crystal & space group & system & functional & work function [eV] \\
\hline
tetragonal Cu$_4$As (1 0 1) & No. 87 & thickness t = 9.3 Å & PBEsol & 4.38 \\
monoclinic Au$_2$Ni$_4$Si$_7$ (0 0 1) & No. 12 & thickness t = 22.4 Å & rMS-RPBEl & 4.75 \\
rhombohedral InSc$_2$Se (11$\bar{2}$0) & No. 166 & thickness t = 7.3 Å & HSE06 & 3.27 \\
hexagonal VTaB$_4$ (11$\bar{2}$0) & No. 191 & thickness t = 6.1 Å & optB88-vdW & 5.25 \\
orthorhombic NiMgO$_3$ (1 0 0) & No. 62 & thickness t = 7.7 Å & AM05 & 5.94 \\
ZrRuPdGa & I-4m2 & (100) surface, 8.4 Å film & HSE06 & 3.89 \\
NiRu$_2$Mo & - & (100)-cut slab, ~8 Å thick ({11-20} of the parent hexagonal lattice) & HSEsol & 4.47 \\
hexagonal AlB$_2$ (10$\bar{1}$1) & No. 191 & thickness t = 10.2 Å & SCAN+rVV10 & 4.31 \\